Calculated properties

1. amorphous phase of In-Ga-Zn-O with 4:1:1 cation stoichiometry, O atom (bonded to 2 In, 1 Ga and 1 Zn; 3.65 Å from the defect) at an O vacancy (charge +2; the missing O was bonded to 2 In and 1 Ga; nearest metals In at 2.5 Å, Ga at 2.6 Å, In at 2.6 Å, In at 3.2 Å and In at 3.5 Å): r²SCAN (remark: not checked against measurements; a learned potential made the glass; without the cell's charged background, about 0.2 eV higher per unit of positive charge; with the core hole its sign may differ) ΔE$_B$(O 1s, initial state) with respect to the pristine-film O average 0.27 eV, change in the atom's initial-state O 1s binding energy on introducing the defect 0.10 eV
2. o-hafnium oxide (space group No. 29), silicon substitutional on hafnium neighboring an oxygen vacancy, charge -1, spin 1/2, on the O site with 3 Hf at a mean 2.10 Å, about C1 symmetry, nucleus: O with 3 Hf at 2.08 to 2.12 Å, 2.73 Å from the atom with the most spin: r2SCAN on HSE06 geometries (remark: the electron may be partly the host's own) eQV_zz/h at the ¹⁷O nucleus -1.46 MHz, site spin magnetisation (Voronoi-cell integration) 0.035 electrons
3. mono-pyridine adduct WOCl$_4$(py) dissociating in the gas phase to WOCl$_4$ and free pyridine, py: pyridine: ωB97M-V//ωB97X-D3(BJ) (remark: not checked against measurements) ΔE$_{diss}$(0 K) 1.05 eV
4. diamond (carbon), magnesium–vacancy pair, charge -3, spin 1/2, about Ci symmetry, nucleus: C with 3 C at 1.49 to 1.51 Å and 1 Mg at 2.07 Å, with the most spin, mean of 2 alike: DD-PBE0 on HSE06 geometries ¹³C isotropic hyperfine parameter a$_{iso}$ 80.1 MHz, ¹³C anisotropic hyperfine parameter b (A∥ = a + 2b) 23.6 MHz, site spin magnetisation (Voronoi-cell integration) 0.205 electrons
5. gaseous NbO2F, name: fluorodioxoniobium: G0W0@ωB97X-D3(BJ)//ωB97X-D3(BJ) (remark: not checked against measurements) IE of occupied level 1, numbered from the top with degenerate levels merged 11.2 eV, IE of occupied level 2, numbered from the top with degenerate levels merged 12.0 eV, IE of occupied level 3, numbered from the top with degenerate levels merged 12.4 eV, IE of occupied level 4, numbered from the top with degenerate levels merged 12.9 eV, IE of occupied level 5, numbered from the top with degenerate levels merged 13.5 eV, IE of occupied level 6, numbered from the top with degenerate levels merged 13.8 eV
6. cleavage of the Si–Si bond in the Si cluster model Si(SiH$_3$)F$_2$-SiH$_3$ by aqueous OH⁻, microsolvated by 2 extra waters, 1 mol/L etchant, associative route: ωB97M-V/SMD//B3LYP-D4 (remark: this method missed its lab check) Δ‡G at 25 °C (greatest increase from the reactants or any preceding local minimum) 40.2 kJ mol⁻¹, log10(k$_{Eyring}$/s⁻¹) per bond at 25 °C with 1 mol/L etchant 5.7
7. thermal ALD of Mo5Si3 on Si-terminated Mo5Si3(110) from Mo(CO)6, then Si3H8, doses: 10 Pa for 2 s then 100 Pa for 10 s, with 5 s purges: a mean-field microkinetic model on rev-vdW-DF2 (worse than guessing on published processes) (remark: this model missed its lab check; growth from the precursor alone may be false; the model has no sink for the precursor's carbon, so any that stays limits growth; no growth of Mo5Si3, with solid SiC favoured; that may be false, as this functional puts deposition too far uphill) net growth per cycle (GPC) of Mo at 100 °C 0.00 atoms/nm², net growth per cycle (GPC) of Si at 100 °C 0.00 atoms/nm², net growth per cycle (GPC) of Mo at 200 °C 0.00 atoms/nm², net growth per cycle (GPC) of Si at 200 °C 0.00 atoms/nm²
8. the transition state of the gas-phase abstraction BBr3 + GeH3 → BBr2 + GeH3Br, doublet path: ωB97X-D3(BJ) magnitude of ν$_{imag}$ 112 1/cm, B–Ge bond length (additional bond between the reactants) 2.75 angstrom, MBO of the extra B–Ge bond between the two reactants 0.23, q$_{Hirshfeld}$ (first reactant fragment) -0.18 e, sum of atomic spin populations over the first reactant 0.85
9. CHF3 adsorbed on GaN(0001), with NH2 on three in four of the top Ga atoms and NH3 on the rest, coverage 0.95 per nm², intact: ωB97M-V//r2SCAN+rVV10 (remark: not checked against measurements; the slab has an unscreened polarization field) adsorption energy (negative if bound) -0.26 eV
10. gaseous Rh(EtCp)(C2H4), name: (ethylcyclopentadienyl)(ethylene)rhodium: binary-encounter-Bethe (BEB) theory on G0W0 levels//ωB97X-D3(BJ) (remark: not checked against measurements) electron-impact total ionization cross section (TICS) at 8 eV 0.348 Å², electron-impact total ionization cross section (TICS) at 10 eV 1.68 Å², electron-impact total ionization cross section (TICS) at 12 eV 3.54 Å², electron-impact total ionization cross section (TICS) at 15 eV 7.20 Å², electron-impact total ionization cross section (TICS) at 20 eV 14.0 Å², electron-impact total ionization cross section (TICS) at 30 eV 23.4 Å²
11. InGaZnO$_4$ (IGZO), PKA on the O sublattice, layered, Ga/Zn-ordered structure, axes b < a < c, bonded to 2 Ga and 2 Zn, 182-atom cell at 0 K, kicked about 3° off [010], 33° from pointing at a bonded neighbour, on a line that passes 0.2 Å from the O atom 3.3 Å ahead, one trajectory after a recoil of 17.2 eV: RPBE on r2SCAN geometries (remark: not checked against measurements; may be off, as a trajectory didn't conserve energy well; may depend on the k-points and the cell's size) trajectory maximum of E$_{pot}$ − E$_{pot}$(perfect crystal) 12.91 eV
12. hydroxylated α-Al$_2$O$_3$(0001) (15.3 bridging OH/nm²), band of the O-H stretch of weakly hydrogen-bonded OH bonded to two Al (2 modes per cell) at the reacting site after the step O-H* + HfCl4 → O-HfCl3* + HCl, 1.4 nm² surface cell: rev-vdW-DF2 (remark: such values missed their lab check in r2SCAN+rVV10; the product may have lower forms) intensity-weighted mean harmonic frequency 3580 1/cm
13. amorphous In-Ga-O with In:Ga = 1:1, O atom (bonded to 1 In and 3 Ga at 1.94 to 2.18 Å), defect-free quenched configuration #6: r²SCAN (remark: such values missed their lab check; a learned potential made the glass) electric quadrupole coupling constant C_Q of the O-17 nucleus 2.19 MHz, EFG asymmetry parameter η 0.28
14. Si,Ce co-doped antipolar orthorhombic Pbca Hf$_{0.5}$Zr$_{0.5}$O$_2$ with 6.25% Si and 6.25% Ce on the cation sites, relaxed lattice parameters and positions (zero stress), one Hf$_{14}$Zr$_{14}$Si$_2$Ce$_2$O$_{64}$ SQS, no configurational averaging: LDA (remark: not checked against measurements) relative energy with respect to the ferroelectric Pca2_1 phase 12.9 meV per formula unit
15. β-silicon nitride, magnesium substitutional on silicon neighboring silicon on the nitrogen site, charge -2, spin 1/2, on the N site with 3 Si at a mean 1.74 Å, about Cs symmetry, nucleus: Si with 3 N at 1.76 to 1.78 Å and 1 Si at 2.21 Å, 2.21 Å from the atom with the most spin, mean of 2 alike: PBEsol on HSE06 geometries site spin magnetisation (Voronoi-cell integration) 0.038 electrons
16. alpha-cristobalite SiO$_2$ (101) surface carrying 4.9 × 10¹⁴ single silanols/cm², band of the antisymmetric Si-O stretch of O bonded to two Si (one mode per cell) at the reacting site after the step O-H* + SiH3(NiPr2) → O-SiH3* + HNiPr2, 1.6 nm² surface cell: rev-vdW-DF2 (remark: not checked against measurements; another conformer than in r2SCAN+rVV10; the product may have lower forms) absolute IR intensity A per cell (E-field perpendicular to the surface) 220 km/mol
17. a-TeO$_2$, reaction Te-O + HF → Te-F + H-O of one molecule with one Te-O bond, for one 1.89 Å Te–O bond chosen for its low-energy transition state, attacked Te coordinated by 4 O, leaving O by 2 Te, Te–O–Te angle 107°: r2SCAN+rVV10 (remark: a learned potential made the glass) zero-point vibrational energy correction for the pre-reactive complex with respect to the separated molecule and glass 0.01 eV, ZPE correction to the reaction energy (from the gas-phase molecule and pristine glass) 0.08 eV
18. SiC (silicon carbide) (space group No. 216), interstitial F at the core of the 30° Shockley partial dislocation with Si core atoms, Burgers vector 1/6⟨112⟩, line along ⟨110⟩, glide plane (111), core structure: glide set, with its core atoms paired along the line, one defect per 12.3 Å of line: r²SCAN (remark: not checked against measurements) charge transition level ε(+1/-1) in the bulk, relative to the VBM 0.71 eV
19. amorphous phase of In-Ga-Zn-O with 2:3:1 cation stoichiometry, O atom (bonded to 1 In, 1 Ga and 2 Zn; 3.69 Å from the defect) at an O vacancy holding one H (charge -1; as H on metal; the missing O was bonded to 1 In, 2 Ga and 1 Zn; nearest metals Zn at 1.6 Å, Ga at 2.0 Å, Ga at 2.1 Å, In at 2.5 Å and Ga at 2.9 Å): r²SCAN (remark: such values missed their lab check; a learned potential made the glass; it may ionize in a larger cell; metals trap two of the electrons, and in HSE06 such forms are almost never as stable as charge +1) electric quadrupole coupling constant C_Q of the O-17 nucleus -3.89 MHz, EFG asymmetry parameter η 0.71
20. β-Ga$_2$O$_3$(010), hydroxylated, terminal OH 5.8 nm⁻², bridging OH 5.8 nm⁻², reaction OH* + EtOH → OEt* + H2O (surface group's replacement), 1.37 nm² supercell: transition-state theory on HSE06-D3(BJ)//r2SCAN+rVV10 (remark: not checked against measurements; the barrier may be largely the molecule's release from another site; the products lie above the transition state) log10 of the gas-surface reaction rate in s⁻¹ per free site at a reactant gas pressure of 1 Torr and 100 °C 4.5, log10 of the gas-surface reaction rate in s⁻¹ per free site at a reactant gas pressure of 1 Torr and 200 °C 3.7, log10 of the gas-surface reaction rate in s⁻¹ per free site at a reactant gas pressure of 1 Torr and 300 °C 3.2, log10 of the gas-surface reaction rate in s⁻¹ per free site at a reactant gas pressure of 1 Torr and 400 °C 2.9, common logarithm of the rate constant in s⁻¹ for the adsorbed reactant to cross the barrier at 100 °C 5.0, common logarithm of the rate constant in s⁻¹ for the adsorbed reactant to cross the barrier at 200 °C 6.7
21. additional C atom in a-Ti$_{35}$Si$_{22}$N$_{43}$, one periodic cell, energetically preferred site, d(Ti) = 2.04, 2.11, 2.11, 2.12, 2.15, 2.18 Å, ZPE-uncorrected: r²SCAN (remark: not checked against measurements; a site's energy may be too low, if the glass itself settled; a most stable site has a host atom moved to another place, and a lower one may have been missed; a learned potential made the glass) E$_s$ at the most stable site per atom (diamond reference) -0.96 eV
22. SiO$_2$ on Si$_{0.5}$Ge$_{0.5}$(001) coherently strained to Si, Si dangling bond (backed by two Si and one Ge, a centre of the Pb family) with added H near the interface, 0.9 angstroms inside the Si$_{0.5}$Ge$_{0.5}$ from interface 1: HISS (remark: one site in one model; shallow levels aren't counted; a lower structure may be missing) q (E$_{VBM}$ ≤ E$_F$ ≤ E$_{CBM}$, Si$_{0.5}$Ge$_{0.5}$) 0.00 e
23. reaction HfH(cyclo[CCHCHCHCH])Cp(NH)* → HfHCp(NH)* + cyclo[CCHCHCHCH]* on Hf/N-terminated HfN(100): r2SCAN+rVV10//rev-vdW-DF2 (remark: the same calculation in rev-vdW-DF2 missed its lab check; only an estimate, as no saddle converged) activation energy from the adsorbed reactant 1.48 eV
24. Zr substituting for Cu at the (211) twin boundary in θ-CuAl2, substituting for Cu 3.6 Å from the boundary plane, one solute atom per 0.74 nm²: r²SCAN (remark: not checked against measurements; a lower, rearranged form isn't counted) E$_{seg}$ vs. substitutional solute in bulk CuAl$_2$ (E$_{seg}$ < 0: segregation favored) -0.39 eV